With ωB97M-V/SMD//B3LYP-D4, we obtain for the aqueous oxidation of the Ge-Ge bond of Ge(OH)3-GeH3 (a cluster model of germanium) by H2O2 with HF (3 further explicit waters, etchant at 1 mol/L, its parts already together, multistep oxidation) (remark: this method missed its lab check) a free energy of the pre-reaction complex with respect to the isolated reactants at 25 °C of 16.0 kJ mol⁻¹, a Gibbs energy of the first transition state relative to the separated reactants, Ge-O forms, Ge-Ge breaks and 2 H transfers, 25 °C of 77.4 kJ mol⁻¹, a ΔG(intermediate) vs. separated reactants (bond broken, site left vacant, 25 °C) of 48.1 kJ mol⁻¹, a Gibbs energy of the second transition state relative to the separated reactants (Ge-O forms, O-O breaks and 3 H transfers, 25 °C) of 125.8 kJ/mol and a free energy of the product complex with respect to the isolated reactants at 25 °C of -357.1 kJ mol⁻¹. With r2SCAN-D4/SMD//B3LYP-D4, we obtain for Si-O bond breaking by H3PO4(aq) plus H3O⁺(aq) in SiO2 modeled as a SiF3-OSi(OH)3 cluster (3 further explicit waters, etchant at 1 mol/L, its parts already together, associative path) (remark: this method missed its lab check) a free energy of the pre-reaction complex with respect to the isolated reactants at 25 °C of 25.2 kJ mol⁻¹, a ΔG of the first intermediate (adduct) vs. separated reactants at 25 °C of 22.9 kJ mol⁻¹, a ΔG‡(TS2) with respect to the separated reactants for Si–O bond formation at 25 °C of 43.5 kJ mol⁻¹, a Gibbs free energy of the third intermediate (adduct) relative to the separated reactants at 25 °C of 50.5 kJ mol⁻¹ and a Gibbs free energy of the fourth transition state (Si-O bond cleavage) relative to the separated reactants at 25 °C of 55.6 kJ mol⁻¹. Calculations on hydrolysis of the B-O bond in B(OH)2-OSi(OH)3 (a borosilicate glass cluster model) by water in aqueous solution (4 further explicit waters, in pure water, associative path) with LC-ωPBE-D3(BJ)/SMD//B3LYP-D4 (remark: this method missed its lab check) yield a free energy of the pre-reaction complex with respect to the isolated reactants at 25 °C of 12.7 kJ mol⁻¹, a G_rel of the 1st TS (forming B–O bond, 25 °C, zero at separated reactants) of 42.2 kJ mol⁻¹, a ΔG of the first intermediate (adduct) vs. separated reactants at 25 °C of 29.0 kJ mol⁻¹, a Gibbs energy ΔG of the 2nd intermediate (addition complex) relative to the infinitely separated reactants at 25 °C of 48.2 kJ mol⁻¹, a ΔG(separated reactants → TS3, 25 °C) for B–O cleavage coupled with 2 H transfers of 52.1 kJ mol⁻¹ and a free energy of the product complex with respect to the isolated reactants at 25 °C of 17.6 kJ mol⁻¹. With r2SCAN-D4/SMD//B3LYP-D4, we obtain for the acid hydrolysis of the Si–Br bond in Si(SiH3)3–Br (a cluster model of halogen-etched silicon) by H3O⁺ in aqueous solution (4 further explicit waters, etchant at 1 mol/L, associative path) (remark: this method missed its lab check; probably too high, as the hydronium must stay beside the bond) a free energy of the pre-reaction complex with respect to the isolated reactants at 25 °C of 34.7 kJ mol⁻¹, a relative Gibbs energy of the intermediate adduct (25 °C, separated reactants taken as zero) of 43.2 kJ mol⁻¹ and a free energy of the product complex with respect to the isolated reactants at 25 °C of 38.7 kJ mol⁻¹. With LC-ωPBE-D3(BJ)/SMD//B3LYP-D4, we obtain for Si-Si bond cleavage in Si(OH)3-Si(SiH3)3 (a cluster model of silicon) by F⁻ in aqueous solution (3 further explicit waters, etchant at 1 mol/L, associative path) (remark: this method missed its lab check) a free energy of the pre-reaction complex with respect to the isolated reactants at 25 °C of 18.7 kJ mol⁻¹, a G_rel of the 1st TS (forming Si–F bond, 25 °C, zero at separated reactants) of 51.3 kJ mol⁻¹, a ΔG of the first intermediate (adduct) vs. separated reactants at 25 °C of 29.3 kJ mol⁻¹, a free energy of intermediate 2, with the bond cleaved and a new group on the centre, relative to the isolated reactants at 25 °C of 18.2 kJ mol⁻¹, a ΔG‡ for H transfer via TS3 measured from the separated reactants at 25 °C of 29.8 kJ mol⁻¹ and a free energy of the product complex with respect to the isolated reactants at 25 °C of -50.7 kJ mol⁻¹. With LC-ωPBE-D3(BJ)/SMD//B3LYP-D4, we obtain for aqueous-phase rupture of the Si–N linkage in Si(CH3)(OH)2-NHSiH3, a cluster mimicking SiCN, by a pair of HF molecules (3 further explicit waters, etchant at 1 mol/L, its parts already together, associative path) (remark: this method missed its lab check) a free energy of the pre-reaction complex with respect to the isolated reactants at 25 °C of 18.6 kJ mol⁻¹, a G_rel of the 1st TS (forming Si–F bond, 25 °C, zero at separated reactants) of 40.8 kJ mol⁻¹, a relative Gibbs energy of the intermediate adduct (25 °C, separated reactants taken as zero) of 3.6 kJ mol⁻¹, a Gibbs energy at 25 °C of the second transition state, where the silicon–nitrogen bond breaks, referenced to infinitely separated reactants of 11.9 kJ mol⁻¹ and a free energy of the product complex with respect to the isolated reactants at 25 °C of -41.2 kJ mol⁻¹. With LC-ωPBE-D3(BJ)/SMD//B3LYP-D4, we obtain for the aqueous cleavage of the Ge-Ge bond of GeH2-Ge on an edge of a ten-atom cage cut from germanium and capped with H, as on a (100) face (a cluster model of germanium) by F⁻ (3 further explicit waters, etchant at 1 mol/L, direct path with no adduct) (remark: this method missed its lab check) a free energy of the pre-reaction complex with respect to the isolated reactants at 25 °C of 30.0 kJ mol⁻¹, a Gibbs energy of I1 relative to the free reactants, bond broken and a new group on the center, at 25 °C of 160.6 kJ mol⁻¹, a free energy of intermediate 2, with the bond cleaved and a new group on the centre, relative to the isolated reactants at 25 °C of 161.7 kJ mol⁻¹, a ΔG(TS3, Ge–F cleavage + H transfer) vs. separated reactants at 25 °C of 172.0 kJ mol⁻¹ and a free energy of the product complex with respect to the isolated reactants at 25 °C of 94.8 kJ mol⁻¹. Calculations on the aqueous-phase oxidation of SiF3-Ge(GeH3)3 (a cluster representing SiGe) at the Si-Ge bond by the HO2⁻ ion (3 further explicit waters, etchant at 1 mol/L, multistep oxidation) with ωB97M-V/SMD//B3LYP-D4 (remark: this method missed its lab check) yield a free energy of the pre-reaction complex with respect to the isolated reactants at 25 °C of 19.0 kJ mol⁻¹, a relative Gibbs energy of the intermediate adduct (25 °C, separated reactants taken as zero) of -53.4 kJ mol⁻¹, a ΔG(isolated reactants → TS2) at 25 °C (Ge-O formation, Si-Ge and O-O cleavage and H transfer in TS2) of -16.8 kJ mol⁻¹ and a free energy of the product complex with respect to the isolated reactants at 25 °C of -509.9 kJ mol⁻¹. With ωB97M-V/C-PCM//B3LYP-D4, we obtain for aqueous acid attack by H3O⁺ on cluster-modeled Sc2O3 (ScF2(H2O)-OSc(OH)2(H2O)) with hydrolytic Sc-O bond rupture (3 further explicit waters, etchant at 1 mol/L, hydrolysis) (remark: this method missed its lab check; includes the metal's uptake of water; the metal may hold too few waters; forms with a further bridge, which can be much lower, were left out) a free energy of the pre-reaction complex with respect to the isolated reactants at 25 °C of -173.9 kJ mol⁻¹ and a ΔG(separated reactants → TS) at 25 °C for Sc–O rupture of -114.0 kJ mol⁻¹. With r2SCAN-D4/SMD//B3LYP-D4, we obtain for neutral hydrolysis in water of the Si–C linkage in SiF3–C6H5 (cluster model of a low-k film as made or after plasma exposure) (3 further explicit waters, in pure water, associative path) (remark: this method missed its lab check) a free energy of the pre-reaction complex with respect to the isolated reactants at 25 °C of 18.8 kJ mol⁻¹, a G_rel of the 1st TS (forming Si–O bond, 25 °C, zero at separated reactants) of 26.5 kJ mol⁻¹, a relative Gibbs energy of the intermediate adduct (25 °C, separated reactants taken as zero) of 15.0 kJ mol⁻¹, a free energy of the second transition state (Si–C bond breaking, 3 hydrogen transfers) with respect to the isolated reactants at 25 °C of 99.1 kJ mol⁻¹ and a free energy of the product complex with respect to the isolated reactants at 25 °C of -81.5 kJ mol⁻¹. With ωB97M-V/C-PCM//B3LYP-D4, we obtain for Hf-O bond breaking by H3PO4(aq) in HfO2 modeled as a Hf(OH)3-OHf(OH)3 cluster (no further explicit waters, etchant at 1 mol/L, a path on which the metal first binds the new group) (remark: this method missed its lab check; includes the metal's uptake of water; the metal may hold too few waters; forms with a further bridge, which can be much lower, were left out) a free energy of the pre-reaction complex with respect to the isolated reactants at 25 °C of -0.7 kJ mol⁻¹, a ΔG of the first intermediate (bond unbroken, new non-aqua ligand on the metal) vs. separated reactants at 25 °C of -13.8 kJ mol⁻¹, a second-intermediate free energy referenced to the free reactants (bond not yet broken, entering group other than water bonded to the metal, 25 °C) of -77.4 kJ mol⁻¹, a Gibbs free energy of the third intermediate (bond intact, new non-water ligand on the metal) relative to the separated reactants at 25 °C of -37.5 kJ mol⁻¹, a ΔG (separated reactants → TS4, Hf–O bond forms, T = 25 °C) of -19.3 kJ mol⁻¹ and a Gibbs energy of the fourth intermediate relative to the separated reactants, with the bond whole and a new group other than water on the metal, 25 °C of -78.3 kJ mol⁻¹. With ωB97M-V/SMD//B3LYP-D4, we obtain for NH3-assisted hydrolysis of the Si–O bond in the SiO2 cluster model Si(OSiH3)3-OSiH3 in aqueous solution (3 further explicit waters, etchant at 1 mol/L, associative path) (remark: this method missed its lab check) a free energy of the pre-reaction complex with respect to the isolated reactants at 25 °C of 37.3 kJ mol⁻¹, a G(TS1) − G(separated reactants) for Si–O bond formation with H transfer at 25 °C of 67.1 kJ mol⁻¹, a relative Gibbs energy of the intermediate adduct (25 °C, separated reactants taken as zero) of 31.7 kJ mol⁻¹, a Gibbs energy at 25 °C of the second transition state, where the silicon–oxygen bond breaks, referenced to infinitely separated reactants of 69.4 kJ mol⁻¹ and a free energy of the product complex with respect to the isolated reactants at 25 °C of 20.2 kJ mol⁻¹.